Simulation summary

We ran DFT (r2SCAN) on PtAu4 [I4/m] (+1.5% biaxial strain in the (100) plane, other dimensions held) and found that its N(E) within ~0.2 eV of EF is 0.319 states/eV per atom, its strain energy Es is 8.120 meV per atom and its average of the two in-plane principal stresses (tension taken as positive) is 4.865 GPa. When LiNbO2 (lithium niobite) [No. 194] (+1% uniaxial strain along [11-20]) is calculated with PET-MAD-S 1.6+D3(BJ) (machine-learned potential), the strain energy Es is 1.023 meV per atom and the uniaxial normal stress (compression negative) is 3.439 GPa.